1. MnPdTe3 in Pm: r2SCAN+SOC orbital moment per Mn atom for M ∥ [1 0 0.65] 0.040 μB, orbital moment per Pd atom for M ∥ [1 0 0.65] 0.003 μB, orbital moment μ_L of Mn for b-axis magnetisation 0.046 μB, orbital moment μ_L of Pd for b-axis magnetisation 0.020 μB